Simulation summary

Ti4TaAl5 [P4/mmm], (110) surface, 5.9 Å film by HISS => WF 4.2 eV
Hf2VC3(110) surface [I4/mmm], thickness t = 6.7 Å by DFT (r2SCAN) => WF 3.6 eV
Ni6SiS2(100) surface [I4mm], thickness t = 3.5 Å by hybrid DFT (HSE06) => WF 4.9 eV
Ta3MoSi2(110) surface [Fmm2], thickness t = 8.7 Å by DFT (r2SCAN) => WF 4.0 eV
ScZr3Cu4(110) surface [P4/mmm], thickness t = 4.5 Å by DFT (r2SCAN) => WF 3.4 eV
SrCuZn2Ga(010) surface [Imm2], thickness t = 8.5 Å by DFT (r2SCAN) => WF 3.5 eV
NiAg2Cu4 [R3m], (11-20) surface, 6.6 Å film by r²SCAN+rVV10 => WF 4.3 eV
Sc6SiSe5, (010) slab, approx. thickness: 12 Å, orientation: {110} (parent cubic basis), substitution: Al for outermost Sc by MS-PBEl => WF 4.5 eV
MgHfBi(100) surface [P4/nmm], thickness t = 6.5 Å by hybrid DFT (HSE06) => WF 3.9 eV
YAuCuIn(110) surface [F-43m], thickness t = 9.5 Å by DFT-PBEsol => WF 3.8 eV
V2IrC(11-20) surface [R3m], thickness t = 5.6 Å by DFT (r2SCAN) => WF 4.2 eV
PtPd2Al(101) surface [I4/mcm], thickness t = 8.9 Å by DFT (r2SCAN) => WF 4.9 eV
AuSb(11-20) surface [R-3m], thickness t = 6.1 Å by DFT-PBEsol => WF 4.7 eV
BaTiRhP2(100) surface [I-4m2], thickness t = 5.9 Å by DFT-PBEsol => WF 3.8 eV
MnPdTe2 [R3m], two-dimensional crystal, 3L by r²SCAN+rVV10 (remark: doubtful) => WF 5.0 eV
Ti3Fe2Pd, (110) slab, ≈8-Å-thick layer, indices in the ordered crystal's lattice basis by DFT (r2SCAN) => WF 4.3 eV